DFT results

## gas-phase reaction Ca(OMe)2 → Ca(OMe) + OMe
a collision-limit estimate on PBE0-D3(BJ) results
remark: not checked against measurements
upper-limit estimate of log10(k∞ / s⁻¹) at T = 200 °C: -23.6
upper-limit estimate of log10(k∞ / s⁻¹) at T = 300 °C: -16.4
upper-limit estimate of log10(k∞ / s⁻¹) at T = 400 °C: -11.3